{"compound": "thallium neptunium tin chloride TlNpSnCl6", "space_group": "No. 163", "method": "r2SCAN+U", "magnetic moment at the Np site [Bohr magnetons]": 3.71}